compound & symmetry & system & method & result \\
\hline
AlNb & P2$_{1}$3, #198 & lattice fixed to that of NbSn & HISS & DOS near E$_{F}$ (about ±0.2 eV) 0.708 states/eV per atom \\
Zn$_{2}$Au$_{2}$La & I4/mmm, #139 & +1% uniaxial strain parallel to [001] & DFT (PBEsol) & DOS near E$_{F}$ (about ±0.2 eV) 0.573 states/eV per atom; E$_{strained}$ − E$_{unstrained}$ 0.090 meV/atom; longitudinal stress in uniaxial tension (+) or compression (−) 0.326 GPa \\
NiMnTiHf & P4mm, #99 & lattice fixed to that of HfTiMnRh & MS-PBEl & DOS near E$_{F}$ (about ±0.2 eV) 0.672 states/eV per atom; average v$_{F}$ 3.511 10⁵ m/s \\
Cu$_{3}$Ge & Pm$\bar{3}$m, #221 & - & rSCAN & DOS near E$_{F}$ (about ±0.2 eV) 0.301 states/eV per atom; average v$_{F}$ 10.26 10⁵ m/s \\
hexagonal VB$_{2}$ & - & +1.5% uniaxial strain parallel to [0001] & DFT-LDA & DOS near E$_{F}$ (about ±0.2 eV) 0.404 states/eV per atom; average v$_{F}$ 4.951 10⁵ m/s; E$_{strained}$ − E$_{unstrained}$ 2.479 meV/atom; longitudinal stress in uniaxial tension (+) or compression (−) 7.219 GPa \\
SnZnCuBa & R3m, #160 & lattice fixed to that of BaCuZnAl & r2SCAN meta-GGA & DOS near E$_{F}$ (about ±0.2 eV) 0.562 states/eV per atom; average v$_{F}$ 4.514 10⁵ m/s \\
ordered Ti$_{0.2}$Hf$_{0.8}$ & R$\bar{3}$m, #166 & lattice fixed to that of TiTa$_{4}$ & DFT (PBEsol) & DOS near E$_{F}$ (about ±0.2 eV) 1.500 states/eV per atom; free-carrier plasma energy averaged over all directions 6.174 eV; ab-plane unscreened plasma frequency 6.247 eV; c-axis Drude plasma frequency 6.026 eV; ρ × λ (directional average) 5.641 10⁻¹⁶ Ω m²; resistivity–mean free path product in the basal plane 5.472 10⁻¹⁶ Ω m² \\
InPt$_{2}$Ta$_{2}$ & I4/mmm, #139 & - & BEEF-vdW & DOS near E$_{F}$ (about ±0.2 eV) 0.440 states/eV per atom \\